When electrons in Ca4MgSe5 in R-3m is calculated with r2SCAN + spin-orbit coupling, the thermoelectric power (TEP) at room temperature with doping of 1e+18 per cubic centimetre is -505 uV/K, the thermoelectric power (TEP) at room temperature with doping of 1e+19 per cubic centimetre is -309 uV/K, the thermoelectric power (TEP) at room temperature with doping of 1e+20 per cubic centimetre is -131 uV/K and the thermoelectric power (TEP) at room temperature with doping of 1e+21 per cubic centimetre is -26 uV/K.
When valence-band holes in AgAsTeO₆ in P3̄1c is calculated with HSE06 + spin-orbit coupling, the thermoelectric power (TEP) at room temperature with doping of 1e+18 per cubic centimetre is 761 uV/K, the thermoelectric power (TEP) at room temperature with doping of 1e+19 per cubic centimetre is 563 uV/K, the thermoelectric power (TEP) at room temperature with doping of 1e+20 per cubic centimetre is 365 uV/K and the thermoelectric power (TEP) at room temperature with doping of 1e+21 per cubic centimetre is 171 uV/K.
We ran r2SCAN + spin-orbit coupling on valence-band holes in calcium zirconium sulfide (Ca₆ZrS₈) in Fm3̄m and found that its thermoelectric power (TEP) at room temperature with doping of 1e+18 per cubic centimetre is 574 uV/K, its thermoelectric power (TEP) at room temperature with doping of 1e+19 per cubic centimetre is 378 uV/K, its thermoelectric power (TEP) at room temperature with doping of 1e+20 per cubic centimetre is 195 uV/K and its thermoelectric power (TEP) at room temperature with doping of 1e+21 per cubic centimetre is 79 uV/K.
When electrons in Li2O2 in P-6m2 is calculated with r2SCAN + spin-orbit coupling, the thermoelectric power (TEP) at room temperature with doping of 1e+18 per cubic centimetre is -559 uV/K, the thermoelectric power (TEP) at room temperature with doping of 1e+19 per cubic centimetre is -362 uV/K, the thermoelectric power (TEP) at room temperature with doping of 1e+20 per cubic centimetre is -178 uV/K and the thermoelectric power (TEP) at room temperature with doping of 1e+21 per cubic centimetre is -61 uV/K.
When conduction-band electrons in Y₃CuGeSe₇ in P6₃ is calculated with r2SCAN + spin-orbit coupling, the thermoelectric power (TEP) at room temperature with doping of 1e+18 per cubic centimetre is -464 uV/K, the thermoelectric power (TEP) at room temperature with doping of 1e+19 per cubic centimetre is -271 uV/K, the thermoelectric power (TEP) at room temperature with doping of 1e+20 per cubic centimetre is -111 uV/K and the thermoelectric power (TEP) at room temperature with doping of 1e+21 per cubic centimetre is -20 uV/K.
When conduction-band electrons in zirconium fluoride (ZrF₄) in P2₁/c is calculated with HSE06 + spin-orbit coupling, the thermoelectric power (TEP) at room temperature with doping of 1e+18 per cubic centimetre is -628 uV/K, the thermoelectric power (TEP) at room temperature with doping of 1e+19 per cubic centimetre is -430 uV/K, the thermoelectric power (TEP) at room temperature with doping of 1e+20 per cubic centimetre is -238 uV/K and the thermoelectric power (TEP) at room temperature with doping of 1e+21 per cubic centimetre is -86 uV/K.
When conduction-band electrons in cubic antiperovskite Ca₃AsN is calculated with HSE06 + spin-orbit coupling, the thermoelectric power (TEP) at room temperature with doping of 1e+18 per cubic centimetre is -432 uV/K, the thermoelectric power (TEP) at room temperature with doping of 1e+19 per cubic centimetre is -239 uV/K, the thermoelectric power (TEP) at room temperature with doping of 1e+20 per cubic centimetre is -82 uV/K and the thermoelectric power (TEP) at room temperature with doping of 1e+21 per cubic centimetre is -17 uV/K.
We ran HSE06 + spin-orbit coupling on conduction-band electrons in Y₂Ag₂TeSe₃ in Cm and found that its thermoelectric power (TEP) at room temperature with doping of 1e+18 per cubic centimetre is -417 uV/K, its thermoelectric power (TEP) at room temperature with doping of 1e+19 per cubic centimetre is -228 uV/K, its thermoelectric power (TEP) at room temperature with doping of 1e+20 per cubic centimetre is -87 uV/K and its thermoelectric power (TEP) at room temperature with doping of 1e+21 per cubic centimetre is -42 uV/K.
When conduction-band electrons in SrSb₂O₄ in C2/m is calculated with HSE06 + spin-orbit coupling, the thermoelectric power (TEP) at room temperature with doping of 1e+18 per cubic centimetre is -566 uV/K, the thermoelectric power (TEP) at room temperature with doping of 1e+19 per cubic centimetre is -370 uV/K, the thermoelectric power (TEP) at room temperature with doping of 1e+20 per cubic centimetre is -187 uV/K and the thermoelectric power (TEP) at room temperature with doping of 1e+21 per cubic centimetre is -81 uV/K.
When conduction-band electrons in Ba₂CuO₂F in R3̄m is calculated with r2SCAN + spin-orbit coupling, the thermoelectric power (TEP) at room temperature with doping of 1e+18 per cubic centimetre is -638 uV/K, the thermoelectric power (TEP) at room temperature with doping of 1e+19 per cubic centimetre is -440 uV/K, the thermoelectric power (TEP) at room temperature with doping of 1e+20 per cubic centimetre is -245 uV/K and the thermoelectric power (TEP) at room temperature with doping of 1e+21 per cubic centimetre is -82 uV/K.
We ran r2SCAN + spin-orbit coupling on conduction-band electrons in zinc gallium aluminum selenide (ZnGaAlSe₄) in I4̄ and found that its thermoelectric power (TEP) at room temperature with doping of 1e+18 per cubic centimetre is -288 uV/K, its thermoelectric power (TEP) at room temperature with doping of 1e+19 per cubic centimetre is -117 uV/K and its thermoelectric power (TEP) at room temperature with doping of 1e+20 per cubic centimetre is -39 uV/K.
We ran HSE06 + spin-orbit coupling on conduction-band electrons in Cu₂ZnSnTe₂Se₂ in Fmm2 and found that its thermoelectric power (TEP) at room temperature with doping of 1e+18 per cubic centimetre is -301 uV/K, its thermoelectric power (TEP) at room temperature with doping of 1e+19 per cubic centimetre is -134 uV/K and its thermoelectric power (TEP) at room temperature with doping of 1e+20 per cubic centimetre is -42 uV/K.
When conduction-band electrons in Ba₃Si₂As₄ in C2/c is calculated with r2SCAN + spin-orbit coupling (remark: The undoped crystal's own electrons and holes change the coefficient by 10 μV/K or more up to 10¹⁸ per cm³ at 900 K, and the second set's often at heavier doping and lower temperature too. Those values hang on the gap, and on giving electrons and holes the same relaxation time. r2SCAN usually makes a gap too narrow. HSE06 gives these bands a gap of 1.32 eV), the thermoelectric power (TEP) at room temperature with doping of 1e+18 per cubic centimetre is -424 uV/K, the thermoelectric power (TEP) at room temperature with doping of 1e+19 per cubic centimetre is -232 uV/K, the thermoelectric power (TEP) at room temperature with doping of 1e+20 per cubic centimetre is -90 uV/K and the thermoelectric power (TEP) at room temperature with doping of 1e+21 per cubic centimetre is -33 uV/K.
We ran HSE06 + spin-orbit coupling on valence-band holes in BaMg₂Si₂O₇ in C2/c (remark: The holes are so heavy that they may hop rather than move in bands, which the calculation assumes) and found that its thermoelectric power (TEP) at room temperature with doping of 1e+18 per cubic centimetre is 722 uV/K, its thermoelectric power (TEP) at room temperature with doping of 1e+19 per cubic centimetre is 523 uV/K, its thermoelectric power (TEP) at room temperature with doping of 1e+20 per cubic centimetre is 325 uV/K and its thermoelectric power (TEP) at room temperature with doping of 1e+21 per cubic centimetre is 133 uV/K.
When valence-band holes in calcium bismuth oxide (CaBi₄O₉) in P2/c is calculated with r2SCAN + spin-orbit coupling (remark: The undoped crystal's own electrons and holes change the coefficient by 10 μV/K or more up to 10¹⁸ per cm³ at 900 K, and the second set's often at heavier doping and lower temperature too. Those values hang on the gap, and on giving electrons and holes the same relaxation time. r2SCAN usually makes a gap too narrow. HSE06 gives these bands a gap of 2.13 eV), the thermoelectric power (TEP) at room temperature with doping of 1e+18 per cubic centimetre is 658 uV/K, the thermoelectric power (TEP) at room temperature with doping of 1e+19 per cubic centimetre is 460 uV/K, the thermoelectric power (TEP) at room temperature with doping of 1e+20 per cubic centimetre is 268 uV/K and the thermoelectric power (TEP) at room temperature with doping of 1e+21 per cubic centimetre is 98 uV/K.
We ran r2SCAN + spin-orbit coupling on valence-band holes in CaAlSiH in P3m1 (remark: The undoped crystal's own electrons and holes change the coefficient by 10 μV/K or more up to 10¹⁸ per cm³ at 600 K and up to 10¹⁹ at 900 K, and the second set's often at heavier doping and lower temperature too. Those values, of which some even have their sign reversed, hang on the gap, and on giving electrons and holes the same relaxation time. r2SCAN usually makes a gap too narrow. HSE06 gives these bands a gap of 0.89 eV) and found that its thermoelectric power (TEP) at room temperature with doping of 1e+18 per cubic centimetre is 383 uV/K, its thermoelectric power (TEP) at room temperature with doping of 1e+19 per cubic centimetre is 196 uV/K, its thermoelectric power (TEP) at room temperature with doping of 1e+20 per cubic centimetre is 68 uV/K and its thermoelectric power (TEP) at room temperature with doping of 1e+21 per cubic centimetre is 35 uV/K.
When valence-band holes in barium silver phosphide (BaAgP) in P6₃/mmc is calculated with r2SCAN + spin-orbit coupling (remark: The undoped crystal's own electrons and holes change the coefficient by 10 μV/K or more up to 10¹⁸ per cm³ at 600 K and up to 10¹⁹ at 900 K, and the second set's often at heavier doping and lower temperature too. Those values hang on the gap, and on giving electrons and holes the same relaxation time. r2SCAN usually makes a gap too narrow. HSE06 gives these bands a gap of 0.74 eV), the thermoelectric power (TEP) at room temperature with doping of 1e+18 per cubic centimetre is 382 uV/K, the thermoelectric power (TEP) at room temperature with doping of 1e+19 per cubic centimetre is 200 uV/K and the thermoelectric power (TEP) at room temperature with doping of 1e+20 per cubic centimetre is 65 uV/K.
We ran HSE06 + spin-orbit coupling on valence-band holes in Cu₃NbSeS₃ in R3m and found that its thermoelectric power (TEP) at room temperature with doping of 1e+18 per cubic centimetre is 513 uV/K, its thermoelectric power (TEP) at room temperature with doping of 1e+19 per cubic centimetre is 324 uV/K, its thermoelectric power (TEP) at room temperature with doping of 1e+20 per cubic centimetre is 165 uV/K and its thermoelectric power (TEP) at room temperature with doping of 1e+21 per cubic centimetre is 70 uV/K.
We ran HSE06 + spin-orbit coupling on valence-band holes in Zn₂Sn₂Sb₃P in C2 and found that its thermoelectric power (TEP) at room temperature with doping of 1e+18 per cubic centimetre is 327 uV/K, its thermoelectric power (TEP) at room temperature with doping of 1e+19 per cubic centimetre is 159 uV/K and its thermoelectric power (TEP) at room temperature with doping of 1e+20 per cubic centimetre is 69 uV/K.
We ran HSE06 + spin-orbit coupling on valence-band holes in pyrochlore Y₂Hf₂O₇ and found that its thermoelectric power (TEP) at room temperature with doping of 1e+18 per cubic centimetre is 608 uV/K, its thermoelectric power (TEP) at room temperature with doping of 1e+19 per cubic centimetre is 412 uV/K, its thermoelectric power (TEP) at room temperature with doping of 1e+20 per cubic centimetre is 235 uV/K and its thermoelectric power (TEP) at room temperature with doping of 1e+21 per cubic centimetre is 126 uV/K.
We ran r2SCAN + spin-orbit coupling on valence-band holes in strontium bismuth fluoride (SrBiF₇) in P2₁/m (remark: The holes are so heavy that they may hop rather than move in bands, which the calculation assumes) and found that its thermoelectric power (TEP) at room temperature with doping of 1e+18 per cubic centimetre is 703 uV/K, its thermoelectric power (TEP) at room temperature with doping of 1e+19 per cubic centimetre is 505 uV/K, its thermoelectric power (TEP) at room temperature with doping of 1e+20 per cubic centimetre is 310 uV/K and its thermoelectric power (TEP) at room temperature with doping of 1e+21 per cubic centimetre is 139 uV/K.
When holes in AgGeSiP3 in Cm is calculated with r2SCAN + spin-orbit coupling (remark: The undoped crystal's own electrons and holes change the coefficient by 10 μV/K or more up to 10²⁰ per cm³ at 300 K, up to 10²⁰ at 600 K and up to 10²⁰ at 900 K, and the second set's often at heavier doping and lower temperature too. Those values, of which some even have their sign reversed, hang on the overlap, and on giving electrons and holes the same relaxation time. r2SCAN can close a real gap. HSE06 gives these bands a gap of 0.31 eV), the thermoelectric power (TEP) at room temperature with doping of 1e+18 per cubic centimetre is -32 uV/K, the thermoelectric power (TEP) at room temperature with doping of 1e+19 per cubic centimetre is -20 uV/K, the thermoelectric power (TEP) at room temperature with doping of 1e+20 per cubic centimetre is 69 uV/K and the thermoelectric power (TEP) at room temperature with doping of 1e+21 per cubic centimetre is 23 uV/K.
When holes in Ba3Ge2N2 in P21/m is calculated with r2SCAN + spin-orbit coupling (remark: The undoped crystal's own electrons and holes change the coefficient by 10 μV/K or more up to 10²¹ per cm³ at 300 K, up to 10²¹ at 600 K and up to 10²¹ at 900 K, and the second set's often at heavier doping and lower temperature too. Those values, of which some even have their sign reversed, hang on the overlap, and on giving electrons and holes the same relaxation time. r2SCAN can close a real gap. HSE06 gives these bands no gap), the thermoelectric power (TEP) at room temperature with doping of 1e+18 per cubic centimetre is -6 uV/K, the thermoelectric power (TEP) at room temperature with doping of 1e+19 per cubic centimetre is -6 uV/K, the thermoelectric power (TEP) at room temperature with doping of 1e+20 per cubic centimetre is -7 uV/K and the thermoelectric power (TEP) at room temperature with doping of 1e+21 per cubic centimetre is -11 uV/K.
When conduction-band electrons in Ca₄Te₂SeS in P2/m is calculated with HSE06 + spin-orbit coupling, the thermoelectric power (TEP) at room temperature with doping of 1e+18 per cubic centimetre is -484 uV/K, the thermoelectric power (TEP) at room temperature with doping of 1e+19 per cubic centimetre is -289 uV/K, the thermoelectric power (TEP) at room temperature with doping of 1e+20 per cubic centimetre is -118 uV/K and the thermoelectric power (TEP) at room temperature with doping of 1e+21 per cubic centimetre is -29 uV/K.